DFT results

With DFT (r2SCAN), we obtain for Ca3SeO6 [R-3] a strongest IR peak position of 458 1/cm, an integrated IR intensity (strongest peak) of 2507 km/mol, a total infrared absorption intensity of 6805 km/mol and an ωLO,max of 697 1/cm.

With r2SCAN+rVV10 and r2SCAN, we obtain for K2P3 [Fddd] a strongest IR peak position of 172 1/cm, an integrated IR intensity (strongest peak) of 118 km/mol, a total infrared absorption intensity of 507 km/mol and an ωLO,max of 517 1/cm.

Calculations on Sc2P3N7 [P-421m] with DFT (r2SCAN) yield a strongest IR peak position of 969 1/cm, an integrated IR intensity (strongest peak) of 3367 km/mol, a total infrared absorption intensity of 16890 km/mol and an ωLO,max of 1186 1/cm.

Calculations on Ca5Al2P6 [Pbam] with DFT (r2SCAN) yield a strongest IR peak position of 250 1/cm, an integrated IR intensity (strongest peak) of 1336 km/mol, a total infrared absorption intensity of 7235 km/mol and an ωLO,max of 431 1/cm.